First-principles data

formula	symmetry	system	theory	remark	result
zinc(II) oxide (ZnO)	-	V_Zn–Al_Zn center, charge 0, spin 1/2, about C1 symmetry, nucleus: O with 3 Zn at 2.00 to 2.01 Å, with the most spin	DD-PBE0 on HSE06 geometries	-	¹⁷O A_iso -52.5 MHz; anisotropic part b of the ¹⁷O hyperfine interaction (A∥ = a_iso + 2b) -125 MHz; ¹⁷O NQCC -13.0 MHz; ∫(ρ↑ − ρ↓) dV over the atom's Voronoi cell 0.852 electrons
sinoite (disilicon dinitride oxide)	-	V_N–O_N center, charge +1, spin 1/2, about C1 symmetry, nucleus: O with 2 Si at 1.61 to 1.64 Å, 1.61 Å from the atom with the most spin	DD-PBE0 on HSE06 geometries	this charge is never the stable one	¹⁷O A_iso -39.2 MHz; anisotropic part b of the ¹⁷O hyperfine interaction (A∥ = a_iso + 2b) -11.5 MHz; ¹⁷O NQCC -4.97 MHz; ∫(ρ↑ − ρ↓) dV over the atom's Voronoi cell 0.068 electrons
tetragonal SrTiO3	I4/mcm	Cu on Ti's site, charge -1, spin 1, about C1 symmetry, nucleus: O with 2 Ti at 1.95 to 2.00 Å and 2 Sr at 2.68 to 2.69 Å, 5.84 Å from the atom with the most spin, mean of 2 alike	DFT-HSE06	some of the distortion may be the host's own	¹⁷O A_iso -2.30 MHz; anisotropic part b of the ¹⁷O hyperfine interaction (A∥ = a_iso + 2b) -0.88 MHz; ¹⁷O NQCC -1.37 MHz; EFG asymmetry parameter η 0.03; ∫(ρ↑ − ρ↓) dV over the atom's Voronoi cell 0.010 electrons; N_s↑ − N_s↓ in the atom's PAW sphere 0.001 electrons
HfZrO4	Pc	interstitial O next to interstitial O, polar orthorhombic phase, Hf and Zr in alternate (001) planes, charge -1, spin 1/2, about C1 symmetry, nucleus: O with 1 O at 2.01 Å, 2 Zr at 2.06 to 2.10 Å and 1 Hf at 2.31 Å, part of the defect, 2.01 Å from the atom with the most spin	DFT-HSE06	this charge is never the stable one	¹⁷O A_iso -85.7 MHz; anisotropic part b of the ¹⁷O hyperfine interaction (A∥ = a_iso + 2b) -61.1 MHz; ¹⁷O NQCC -6.01 MHz; EFG asymmetry parameter η 0.46; ∫(ρ↑ − ρ↓) dV over the atom's Voronoi cell 0.371 electrons; N_s↑ − N_s↓ in the atom's PAW sphere 0.013 electrons
α-quartz silicon dioxide	-	P_Si–C_O center, charge 0, spin 1/2, about C1 symmetry, nucleus: O with 2 Si at 1.61 to 1.63 Å, 2.81 Å from the atom with the most spin	PBEsol on HSE06 geometries	-	¹⁷O A_iso -3.00 MHz; anisotropic part b of the ¹⁷O hyperfine interaction (A∥ = a_iso + 2b) -5.07 MHz; ¹⁷O NQCC -4.89 MHz; ∫(ρ↑ − ρ↓) dV over the atom's Voronoi cell 0.030 electrons
θ-Al2O3	C2/m	vacancy of O, charge +1, spin 1/2, on the O site with 3 Al at a mean 1.83 Å, about Cs symmetry, nucleus: O with 3 Al at 1.76 to 1.84 Å, 3.42 Å from the atom with the most spin, mean of 2 alike	DD-PBE0 on HSE06 geometries	this charge is never the stable one	¹⁷O A_iso -15.9 MHz; anisotropic part b of the ¹⁷O hyperfine interaction (A∥ = a_iso + 2b) -2.79 MHz; ¹⁷O NQCC 4.28 MHz; ∫(ρ↑ − ρ↓) dV over the atom's Voronoi cell 0.025 electrons
InGaZnO4	P2/m	Zn on Ga's site next to Zn on Ga's site, Ga and Zn ordered in rows, charge +1, spin 3/2, about Cs symmetry, nucleus: O with 2 Ga at 1.91 to 2.15 Å and 2 Zn at 1.98 to 2.01 Å, 4.32 Å from the atom with the most spin, mean of 2 alike	PBEsol on HSE06 geometries	a mean over unlike nuclei or directions	¹⁷O A_iso -0.93 MHz; anisotropic part b of the ¹⁷O hyperfine interaction (A∥ = a_iso + 2b) -2.08 MHz; ∫(ρ↑ − ρ↓) dV over the atom's Voronoi cell 0.041 electrons
β-gallia	-	N_O–N_O center, charge +1, spin 1/2, on the O site with 3 Ga at a mean 1.87 Å and the O site with 3 Ga at a mean 1.87 Å, about C2h symmetry, nucleus: O with 3 Ga at 1.84 to 1.95 Å, 3.18 Å from the atom with the most spin, mean of 4 alike	PBEsol on HSE06 geometries	this charge is never the stable one	¹⁷O A_iso -1.44 MHz; anisotropic part b of the ¹⁷O hyperfine interaction (A∥ = a_iso + 2b) -3.40 MHz; ¹⁷O NQCC 5.24 MHz; ∫(ρ↑ − ρ↓) dV over the atom's Voronoi cell 0.020 electrons